| compound | space group | case | functional | remark | work function [eV] |
|---|---|---|---|---|---|
| YGe | I41/amd | (001) surface, 21.3 Å film | r²SCAN+rVV10 | - | 2.75 |
| GaSF | - | substitutional I on the S site (IS) in a sheet, site fraction 1/12 | PBEsol | doubtful | 3.26 |
| Zn3AuIr2 | P4/mmm, #123 | (110) surface, 8.7 Å thick layer | r2SCAN | - | 5.01 |
| Ni5Ir | Amm2, #38 | (010) surface, 6.4 Å thick layer | r2SCAN | - | 4.48 |
| SnNi | - | (11-20) film, thickness: approx. 14 Å | PBEsol | - | 4.58 |
| CaY2As2 | P4/mbm | (100) surface, 11.6 Å film | HLE17 | - | 3.94 |
| Ga4Ni2Ca3 | C2/m, #12 | (010) surface, 4.3 Å thick layer | PBEsol | - | 3.04 |
| Zn2WTi5 | I4/mmm, #139 | (100) surface, 4.5 Å thick layer | HSE06 | - | 4.31 |
| MnNb8 | I4/mmm, #139 | (100) surface, 19.3 Å thick layer | optB88-vdW | - | 3.37 |
| Cu4Ag3 | R-3m, #166 | (11-20) surface, 6.8 Å thick layer | mBEEF | doubtful: the k-mesh, or the interpolation on it, may be too coarse | 4.25 |
| Ca4La2As3O2 | I4/mmm | (101) surface, 8.9 Å film | PBEsol | - | 2.19 |
| Sn4CdTe5 | I4/m, #87 | (100) surface, 14.8 Å thick layer | MS1 | - | 4.19 |
| Nb2Hf2CN3 | P2/m, #10 | (110) surface, 13.3 Å thick layer | HSE06 | - | 3.64 |
| Al3NiY | Pnma, #62 | (010) surface, 8.0 Å thick layer | LDA | - | 4.19 |
| RuTa5 | - | (010) film, ≈14-Å-thick layer, film plane {110} in the underlying cubic frame, outermost Ta exchanged for Nb | AM05 | - | 4.11 |
| BaCaPb | Pnma | (100) surface, 8.8 Å film | PBEsol | doubtful: the cells may differ in a second way, such as a distortion that only some of them made, so their differences needn't come from the stated change | 3.58 |